Calculated properties

Mg4RhIn3 (P4/mmm) by r2SCAN -> interband ε2 (0.5 eV) 99, interband ε2 (0.75 eV) 41, interband ε2 (1 eV) 36, interband ε2 (1.25 eV) 35, interband ε2 (1.5 eV) 22, interband ε2 (2 eV) 14
Au$_8$Ag$_2$Si (Imm2) by r2SCAN -> interband ε2 (3 eV) 8.1, interband ε2 (5 eV) 4.8
La3SiTe2 (Immm) by r2SCAN+rVV10 -> interband ε2 (0.5 eV) 1.3, interband ε2 (0.75 eV) 0.54, interband ε2 (1 eV) 2.1, interband ε2 (1.25 eV) 6.2, interband ε2 (1.5 eV) 7.3, interband ε2 (2 eV) 6.6
SmCo2Ge2 (No. 139) by r2SCAN -> interband ε2 (0.5 eV) 55, interband ε2 (0.75 eV) 29, interband ε2 (1 eV) 21, interband ε2 (1.25 eV) 18, interband ε2 (1.5 eV) 13, interband ε2 (2 eV) 13
Mo2RhPt5 (Amm2) by r2SCAN -> interband ε2 (0.5 eV) 103, interband ε2 (0.75 eV) 60, interband ε2 (1 eV) 60, interband ε2 (1.25 eV) 52, interband ε2 (1.5 eV) 53, interband ε2 (2 eV) 39
TiHf$_3$C$_2$As$_2$ (P3m1) by r2SCAN -> interband ε2 (0.5 eV) 17, interband ε2 (0.75 eV) 11, interband ε2 (1 eV) 9.6, interband ε2 (1.25 eV) 11, interband ε2 (1.5 eV) 13, interband ε2 (2 eV) 14
Ag2Au4Ga3 (Cmce) by r2SCAN -> interband ε2 (3 eV) 8.1, interband ε2 (5 eV) 4.3
InIrRhZr (I-4m2) by r2SCAN -> interband ε2 (3 eV) 18, interband ε2 (5 eV) 13
Ga$_3$Ir$_2$Mg (Cmmm) by r2SCAN -> interband ε2 (3 eV) 4.8, interband ε2 (5 eV) 12
Au$_2$Cu$_8$Ni (C2/m) by r2SCAN -> interband ε2 (3 eV) 8.0, interband ε2 (5 eV) 5.9
GaPdScY (Amm2) by r2SCAN -> interband ε2 (3 eV) 9.5, interband ε2 (5 eV) 7.4
Mg3Pd2CuIn3 (P-62m) by r2SCAN -> interband ε2 (0.5 eV) 99, interband ε2 (0.75 eV) 62, interband ε2 (1 eV) 48, interband ε2 (1.25 eV) 37, interband ε2 (1.5 eV) 23, interband ε2 (2 eV) 11
InPd$_2$Sr (Pmma) by r2SCAN -> interband ε2 (3 eV) 8.0, interband ε2 (5 eV) 3.7
ordered Ba$_{0.5}$Sr$_{0.5}$Ag (Fm-3m) by r2SCAN -> interband ε2 (3 eV) 7.8, interband ε2 (5 eV) 3.6
GaAgLaCa (F-43m) by r2SCAN -> interband ε2 (3 eV) 5.8, interband ε2 (5 eV) 5.0
Pt$_4$Zr (Imma) by r2SCAN -> interband ε2 (0.5 eV) 64, interband ε2 (0.75 eV) 39, interband ε2 (1 eV) 40, interband ε2 (1.25 eV) 37, interband ε2 (1.5 eV) 36, interband ε2 (2 eV) 31
ScBaP (P4/nmm) by r2SCAN+rVV10 -> interband ε2 (3 eV) 6.8, interband ε2 (5 eV) 6.6
Sr2PdPtGa4 (Amm2) by r2SCAN -> interband ε2 (0.5 eV) 46, interband ε2 (0.75 eV) 48, interband ε2 (1 eV) 31, interband ε2 (1.25 eV) 28, interband ε2 (1.5 eV) 20, interband ε2 (2 eV) 11
Al$_2$Ag$_4$Y$_3$ (C2/m) by r2SCAN -> interband ε2 (3 eV) 6.4, interband ε2 (5 eV) 7.1
InPd$_5$S (P4/mmm) by r2SCAN -> interband ε2 (0.5 eV) 37, interband ε2 (0.75 eV) 33, interband ε2 (1 eV) 36, interband ε2 (1.25 eV) 42, interband ε2 (1.5 eV) 40, interband ε2 (2 eV) 19
Sn$_2$Au$_4$CaBa (R-3m) by r2SCAN -> interband ε2 (3 eV) 6.6, interband ε2 (5 eV) 5.7
Zn$_3$AgSr$_2$Ge$_4$ (P-4m2) by r2SCAN -> interband ε2 (3 eV) 17, interband ε2 (5 eV) 6.5
MnInCr4S8 (No. 216) by r2SCAN -> interband ε2 (3 eV) 6.5, interband ε2 (5 eV) 7.8
YbMgPd (Pnma) by r2SCAN -> interband ε2 (3 eV) 6.2, interband ε2 (5 eV) 3.5
ZnY$_4$Se$_2$ (C2/m) by r2SCAN+rVV10 -> interband ε2 (3 eV) 5.8, interband ε2 (5 eV) 7.1
ScNiZnAl (F-43m) by r2SCAN -> interband ε2 (0.5 eV) 5.0, interband ε2 (0.75 eV) 30, interband ε2 (1 eV) 44, interband ε2 (1.25 eV) 36, interband ε2 (1.5 eV) 27, interband ε2 (2 eV) 14
AlNiPd$_2$ (Fm-3m) by r2SCAN -> interband ε2 (0.5 eV) 100, interband ε2 (0.75 eV) 47, interband ε2 (1 eV) 28, interband ε2 (1.25 eV) 20, interband ε2 (1.5 eV) 14, interband ε2 (2 eV) 14
CoMnCrSi (F-43m) by r2SCAN -> interband ε2 (3 eV) 19, interband ε2 (5 eV) 9.5
Nb3Ru4Zn (I4/mmm) by r2SCAN -> interband ε2 (3 eV) 31, interband ε2 (5 eV) 13
Al$_2$Zn$_6$Ba (P4/mmm) by r2SCAN -> interband ε2 (0.5 eV) 78, interband ε2 (0.75 eV) 89, interband ε2 (1 eV) 49, interband ε2 (1.25 eV) 37, interband ε2 (1.5 eV) 36, interband ε2 (2 eV) 25
TaHf$_3$C$_2$As$_2$ (P3m1) by r2SCAN -> interband ε2 (3 eV) 12, interband ε2 (5 eV) 10
Al$_4$ZnSc$_5$ (P4/mmm) by r2SCAN -> interband ε2 (3 eV) 14, interband ε2 (5 eV) 5.7